LaMgCu (C2/m) | r2SCAN | optical reflectivity R at 450 nm: 54 % | optical reflectivity R at 550 nm: 61 % | optical reflectivity R at 633 nm: 59 % | optical reflectivity R at 650 nm: 59 %